Calculated properties

| Formula | Space group | Case | Theory | Remark | Work function [eV] |
|---|---|---|---|---|---|
| (100) SrMgPt2Zn surface | I-4m2 | 8.3 Å film | HSE06 | - | 3.42 |
| TaMoSe4 | Pmma | free-standing 2D crystal, 4 layers | OFR2 | - | 5.47 |
| In6Ga2TeSe7 | - | neutral V(In) defect (site 3 of 6) in a sheet, 32-atom cell | r2SCAN+D3(BJ) | - | 5.66 |
| Sc5Ni4Zn | P4/mmm | (110) surface, 6.7 Å film | HSE06 | - | 3.59 |
| (100) Sc2Ni2Si surface | Immm | 5.8 Å film | PBEsol | - | 4.04 |
| LaAu6 | C2/c | (100) surface, 7.7 Å film | HSE06 | - | 4.57 |
| ZrPtSSe3 | - | Y(Zr) defect in a sheet, 1 in 6 | PBEsol | doubtful | 5.40 |
| (001) BaY3Ru surface | Pmma | 6.6 Å film | BLYP | - | 0.87 |